Calculations on K2CaH4 in I4/mmm with r2SCAN shifted to the HSE06 gap yield an ordinary index n_o at 589 nm (E ⊥ c) of 1.67 and a refractive index for 589 nm light polarised parallel to the c-axis of 1.65. With GW (G0W0@r2SCAN), we obtain for Ag2CdSiTeSe3 in Cm, No. 8 a calculated minimum direct band gap of 1.38 eV, a renormalisation factor Z at the valence-band maximum of 0.76, a QP weight at the CBM of 0.79, a calculated E_g^SOC of 1.33 eV and a calculated lowest direct bandgap including spin-orbit interaction of 1.33 eV. Calculations on intermetallic Pd2Pt5Cu2 in C2/m, No. 12 with r²SCAN yield a Pd 4d contribution to N(E_F) in states per eV per Pd atom of 1.25, a Pt 5d contribution to N(E_F) in states per eV per Pt atom of 1.38 and a Cu 3d contribution to N(E_F) in states per eV per Cu atom of 0.47. With r²SCAN, we obtain for Ag2AsS2 in C2/m, No. 12 a mean Bader basin volume V_Bader of Ag of 21.3 Å³, a mean Bader basin volume V_Bader of As of 20.7 Å³ and a mean Bader basin volume V_Bader of S of 25.3 Å³. With r²SCAN, we obtain for terbium nickel germanide (TbNiGe3) in Cmmm, No. 65 a Ge 4p electron count per atom (filled states) of 2.8 and a DOS-weighted average of E − E_F over occupied Ge 4p states of -3.73 eV. Calculations on Mn2IrS6 in P-1 with r2SCAN+rVV10 yield a largest spin magnetic moment in an atom-centered sphere of 2.95 μB. Calculations on vanadium chromium gallium carbide (VCrGaC) in P-3m1, No. 164 with r²SCAN yield a bare plasma frequency ω_pl of 1.90 eV, an RMS Fermi velocity of 1.76 ×10⁵ m/s, a product of electrical resistivity ρ and carrier mean free path λ of 26.5 ×10⁻¹⁶ Ω m², a lowest plasma frequency ω_p of 1.08 eV, a largest intraband plasma frequency of 2.20 eV and a ρλ product along the best axis of 20.0 ×10⁻¹⁶ Ω m². Calculations on Sc4Mg3Sn in R-3m with r²SCAN yield a bulk elastic modulus of 59 GPa.